Calculated properties

| Compound | Symmetry | Method | Result |
|---|---|---|---|
| SnSi2Ge3 | I-4m2, #119 | r2SCAN meta-GGA | ΔHf 0.07 eV atom⁻¹ |
| KYHf2O6 | Fm-3m, #225 | HSE06@PBE | theoretical energy band gap 4.45 eV |